Simulation summary

DFT (r2SCAN) run on amorphous Ga-Zn oxide (Ga:Zn = 1:5), Zn atom (bonded to 4 O at 1.95 to 2.12 Å), defect-free, quenched sample 2 (remark: such values missed their lab check; a learned potential made the glass) finished: C_Q (e²qQ/h) of ⁶⁷Zn = -19.5 MHz, ηQ = 0.70
LAK on r2SCAN geometries run on non-crystalline In–Ga–Zn oxide with [In]:[Ga]:[Zn] = 2:1:1, Zn atom (bonded to 4 O; 2.42 Å from the defect) at interstitial H (charge +1; as a hydroxyl; nearest metals Zn at 2.2 Å, Ga at 2.4 Å, Zn at 2.4 Å, In at 2.6 Å and In at 2.8 Å) (remark: such values missed their lab check; a learned potential made the glass; the sign means little, as η is near 1) finished: C_Q (e²qQ/h) of ⁶⁷Zn = -13.9 MHz
LAK on r2SCAN geometries run on amorphous InGaZnO4 of low density (5.24 g/cm³), Zn atom (bonded to 4 O; 3.83 Å from the defect) at an O vacancy holding one H (charge -1; as H on metal; the missing O was bonded to 1 Ga and 2 Zn; nearest metals Zn at 1.6 Å, Ga at 1.7 Å, Zn at 2.1 Å, Zn at 2.8 Å and Zn at 3.7 Å) (remark: such values missed their lab check; a learned potential made the glass; it may ionize in a larger cell; metals trap two of the electrons, and in HSE06 such forms are almost never as stable as charge +1) finished: C_Q (e²qQ/h) of ⁶⁷Zn = 21.9 MHz
HSE06 on r2SCAN geometries run on non-crystalline In–Ga–Zn oxide with [In]:[Ga]:[Zn] = 5:1:6, Zn atom (bonded to 4 O; 2.11 Å from the defect) at an O vacancy (charge 0; the missing O was bonded to 2 In and 2 Zn; nearest metals In at 1.6 Å, Zn at 1.8 Å, Zn at 2.1 Å, In at 2.3 Å and Ga at 3.7 Å) (remark: such values missed their lab check; a learned potential made the glass) finished: C_Q (e²qQ/h) of ⁶⁷Zn = -7.1 MHz
HSE06 on r2SCAN geometries run on amorphous In-Ga-Zn oxide (In:Ga:Zn = 2:1:2), Zn atom (bonded to 4 O; 3.95 Å from the defect) at an O vacancy holding one H (charge -1; as H on metal; the missing O was bonded to 1 In, 1 Ga and 1 Zn; nearest metals Ga at 1.8 Å, Zn at 2.0 Å, In at 2.5 Å, Zn at 3.0 Å and Zn at 3.3 Å) (remark: such values missed their lab check; a learned potential made the glass; it may ionize in a larger cell; metals trap two of the electrons, and in HSE06 such forms are almost never as stable as charge +1; includes a lasting rearrangement of the glass) finished: C_Q (e²qQ/h) of ⁶⁷Zn = 18.5 MHz
DFT (r2SCAN) run on amorphous indium zinc oxide with an atomic In:Zn ratio of 1:5, Zn atom (bonded to 5 O; 3.90 Å from the defect) at an O vacancy (charge +2; the missing O was bonded to 2 In and 2 Zn; nearest metals In at 1.8 Å, Zn at 2.2 Å, Zn at 2.5 Å, In at 2.9 Å and Zn at 3.2 Å) (remark: such values missed their lab check; a learned potential made the glass) finished: C_Q (e²qQ/h) of ⁶⁷Zn = -16.9 MHz, ηQ = 0.56
DFT (r2SCAN) run on non-crystalline In–Ga–Zn oxide with [In]:[Ga]:[Zn] = 1:3:6, Zn atom (neighbours O at 1.96, 1.98, 2.01 and 2.05 Å; nearest metal Zn at 3.05 Å; 2.05 Å from the defect) at an O vacancy (charge +2; the missing O was bonded to 1 Ga and 3 Zn; nearest metals Zn at 2.1 Å, Zn at 2.4 Å, Ga at 2.5 Å, Ga at 2.9 Å and Zn at 3.2 Å) (remark: such values missed their lab check; a learned potential made the glass; the structure isn't a minimum in HSE06; includes a lasting rearrangement of the glass; the sign means little, as η is near 1) finished: C_Q (e²qQ/h) of ⁶⁷Zn = -12.5 MHz, ηQ = 0.99
HSE06 on r2SCAN geometries run on amorphous In-Ga-Zn oxide (In:Ga:Zn = 1:1:2), Zn atom (bonded to 4 O; to 5 O without the defect; 2.39 Å from the defect) at an O vacancy holding one H (charge +1; as H on metal; the missing O was bonded to 1 In, 1 Ga and 2 Zn; nearest metals In at 2.0 Å, Zn at 2.3 Å, Zn at 2.4 Å, Ga at 2.7 Å and Zn at 3.5 Å) (remark: such values missed their lab check; a learned potential made the glass; includes a lasting rearrangement of the glass) finished: C_Q (e²qQ/h) of ⁶⁷Zn = -22.2 MHz
HSE06 on r2SCAN geometries run on amorphous indium zinc oxide with an atomic In:Zn ratio of 1:3, Zn atom (neighbours O at 1.94, 1.94, 2.00 and 2.14 Å; nearest metal Zn at 2.90 Å; 3.81 Å from the defect) at interstitial H (charge +1; as a hydroxyl; nearest metals Zn at 2.3 Å, Zn at 2.4 Å, Zn at 2.4 Å, Zn at 2.6 Å and Zn at 2.6 Å) (remark: such values missed their lab check; a learned potential made the glass) finished: C_Q (e²qQ/h) of ⁶⁷Zn = 38.5 MHz, ηQ = 0.46
DFT (r2SCAN) run on amorphous indium zinc oxide with an atomic In:Zn ratio of 1:1, Zn atom (bonded to 5 O at 1.98 to 2.30 Å), quenched sample no. 2, free of defects (remark: such values missed their lab check; a learned potential made the glass; the sign means little, as η is near 1) finished: C_Q (e²qQ/h) of ⁶⁷Zn = -14.7 MHz, ηQ = 0.93
LAK on r2SCAN geometries run on non-crystalline In–Ga–Zn oxide with [In]:[Ga]:[Zn] = 4:2:3, Zn atom (bonded to 4 O; to 5 O without the defect; 2.79 Å from the defect) at interstitial H (charge -1; as H on metal; nearest metals In at 1.8 Å, Ga at 2.3 Å, Ga at 2.7 Å, Zn at 2.8 Å and Zn at 3.0 Å) (remark: such values missed their lab check; a learned potential made the glass; usually not the lowest form at this charge) finished: C_Q (e²qQ/h) of ⁶⁷Zn = 37.0 MHz
DFT (r2SCAN) run on non-crystalline In–Ga–Zn oxide with [In]:[Ga]:[Zn] = 2:2:1, Zn atom (bonded to 4 O; 2.56 Å from the defect) at interstitial H (charge -1; as a hydroxyl; nearest metals Ga at 2.4 Å, Zn at 2.6 Å, Zn at 2.6 Å, In at 2.8 Å and Ga at 2.9 Å) (remark: such values missed their lab check; a learned potential made the glass; it may ionize in a larger cell; metals trap two of the electrons, and in HSE06 such forms are almost never as stable as charge +1; the sign means little, as η is near 1) finished: C_Q (e²qQ/h) of ⁶⁷Zn = -14.2 MHz, ηQ = 0.99
LAK on r2SCAN geometries run on non-crystalline In–Ga–Zn oxide with [In]:[Ga]:[Zn] = 1:3:2, Zn atom (bonded to 4 O; 3.94 Å from the defect) at interstitial H (charge -1; as a hydroxyl; nearest metals Zn at 2.6 Å, In at 2.6 Å, In at 2.7 Å, Ga at 3.0 Å and Ga at 3.1 Å) (remark: such values missed their lab check; a learned potential made the glass; metals trap two of the electrons, and in HSE06 such forms are almost never as stable as charge +1) finished: C_Q (e²qQ/h) of ⁶⁷Zn = 24.9 MHz
HSE06 on r2SCAN geometries run on amorphous In-Ga-Zn oxide (In:Ga:Zn = 5:1:3), Zn atom (bonded to 4 O; 3.73 Å from the defect) at an O vacancy holding two H (charge +2; as one H on metal and a hydroxyl; the missing O was bonded to 3 In and 1 Zn; nearest metals In at 2.0 Å, In at 2.5 Å, In at 2.6 Å, Zn at 2.6 Å and In at 3.6 Å) (remark: such values missed their lab check; a learned potential made the glass; the sign means little, as η is near 1) finished: C_Q (e²qQ/h) of ⁶⁷Zn = -25.0 MHz
LAK on r2SCAN geometries run on non-crystalline In–Ga–Zn oxide with [In]:[Ga]:[Zn] = 1:1:4, Zn atom (bonded to 4 O; 3.69 Å from the defect) at interstitial H (charge -1; as a hydroxyl; nearest metals Zn at 2.3 Å, In at 2.6 Å, Ga at 2.7 Å, In at 2.8 Å and Ga at 2.8 Å) (remark: such values missed their lab check; a learned potential made the glass; it may ionize in a larger cell; metals trap two of the electrons, and in HSE06 such forms are almost never as stable as charge +1) finished: C_Q (e²qQ/h) of ⁶⁷Zn = 23.8 MHz
HSE06 on r2SCAN geometries run on non-crystalline In–Ga–Zn oxide with [In]:[Ga]:[Zn] = 3:1:1, Zn atom (bonded to 4 O; 2.71 Å from the defect) at interstitial H (charge -1; as a hydroxyl; nearest metals Ga at 2.4 Å, Zn at 2.7 Å, Ga at 2.8 Å, Zn at 2.8 Å and Zn at 3.0 Å) (remark: such values missed their lab check; a learned potential made the glass; it may ionize in a larger cell; metals trap two of the electrons, and in HSE06 such forms are almost never as stable as charge +1; includes a lasting rearrangement of the glass) finished: C_Q (e²qQ/h) of ⁶⁷Zn = -15.7 MHz